DFT results

According to PBE+D3(BJ), a 2D slab of AlSe$_{2}$Te$_{2}$V [Pm] (1 layer thick) has a net spin moment of 0.15 μB per atom.

At the DFT-LDA level, the (10$\bar{1}$0) face of C14 Fe$_{2}$Nb (4.1 Å slab) shows a net spin moment of 1.12 μB per atom.

At the r2SCAN meta-GGA level, a (110) film of LiAg (about 11 Å thick, with Gd for the outermost Li) shows a net spin moment of 1.58 μB per atom.

At the HSE03 level, Ba$_{2}$MnO$_{3}$ [C2/c] (remark: not the ground state) shows a net spin moment of 0.83 μB per atom.

At the DFT-LDA level, CoAgCu3 [Imm2] shows a net spin moment of 0.35 μB per atom.

At the DFT-LDA level, the (10-10) surface of CoAg [R-3m] (5.5 Å film) shows a net spin moment of 0.88 μB per atom.

According to DFT (PBEsol), the (100) face of O$_{4}$TiV [P$\bar{4}$2$_{1}$m] (4.6 Å slab) has a net spin moment of 0.17 μB per atom.

At the rev-vdW-DF2 level, a 2D slab of CdI2-type iron(II) bromide (3 ML) shows a net spin moment of 1.33 μB per atom.

According to r2SCAN meta-GGA, the (101) face of CuAl2-type chromium diantimonide (6.5 Å slab) has a net spin moment of 1.10 μB per atom.

According to r2SCAN meta-GGA, PdCo3 [P-6m2] has a net spin moment of 1.43 μB per atom.

At the DFT (PBEsol) level, the (110) face of B2 iron monoaluminide (6.0 Å slab) shows a net spin moment of 0.77 μB per atom.

At the WC level, the (001) face of rutile manganese(II) fluoride (5.0 Å slab) (remark: not the ground state) shows a net spin moment of 1.67 μB per atom.

At the DFT (PBEsol) level, the (100) surface of rutile VO2 [P42/mnm] (9.2 Å film) shows a net spin moment of 0.33 μB per atom.

According to DFT (PBE), a film, in (110) orientation, of CoFe (~10 Å thick, outermost Fe replaced by Mo) has a net spin moment of 1.50 μB per atom.

According to r2SCAN meta-GGA, CuAu-I-type MnPt has a net spin moment of 2.27 μB per atom.

At the DFT (PBEsol) level, the (010) face of CoFe$_{3}$NiPd [Amm2] (3.6 Å slab) shows a net spin moment of 1.93 μB per atom.